Calculated properties

HgSn2PbSe4 (space group #65) by r²SCAN → density 7.437 g/cm³, mean distance to the nearest neighbour 2.963 Å